Within TM, a thin (100)-oriented layer of Sc6CN2 (ca. 14 Å thick, in the ordered crystal's own setting, outermost Sc sites occupied by Ga) is found to have a density of states within about 0.2 eV of the Fermi energy of 0.409 states/eV per atom.
Within optB88-vdW, the (110) surface of W6Ag in C2/m (8.1 Å film) is found to have a density of states within about 0.2 eV of the Fermi energy of 0.852 states/eV per atom.
a ScAuCuGa(110) slab in #216 (d_slab = 11.2 Å) was studied in r2SCAN+SOC, where its density of states within about 0.2 eV of the Fermi energy equals 0.432 states/eV per atom.
Within r²SCAN, the (100) surface of Ti3Zn2Ga in Cmmm (7.9 Å film) is found to have a density of states within about 0.2 eV of the Fermi energy of 1.083 states/eV per atom.
a CuIn(100) slab in #87 (d_slab = 9.4 Å) was studied in HISS, where its density of states within about 0.2 eV of the Fermi energy equals 0.391 states/eV per atom.
A thin (100)-oriented layer of ZrS (thickness t ≈ 9 Å) was studied in rVV10, where its density of states within about 0.2 eV of the Fermi energy equals 0.703 states/eV per atom.
LaYZn2In2 in P-3m1 was studied in r2SCAN+rVV10+SOC, where its density of states within about 0.2 eV of the Fermi energy equals 0.519 states/eV per atom.
Within PBEsol, a Ta4NbGe3(100) slab in #140 (d_slab = 10.1 Å) is found to have a density of states within about 0.2 eV of the Fermi energy of 0.775 states/eV per atom.
Within r2SCAN+rVV10, ZrNi2Si in #194 is found to have a density of states within about 0.2 eV of the Fermi energy of 0.691 states/eV per atom.
Within HSEsol, the (110) surface of Mg3Y2 in P4/mmm (5.3 Å film) is found to have a density of states within about 0.2 eV of the Fermi energy of 0.688 states/eV per atom.
Within PBEsol, a FeCoPt2(100) slab in #139 (d_slab = 3.8 Å) is found to have a density of states within about 0.2 eV of the Fermi energy of 1.016 states/eV per atom, a spin polarization around the Fermi energy of -64.02 % and a largest atomic spin magnetic moment of 3.152 Bohr magnetons.
Within AM05, a NiAuIn2(11-20) slab in #164 (d_slab = 8.3 Å) is found to have a density of states within about 0.2 eV of the Fermi energy of 0.434 states/eV per atom.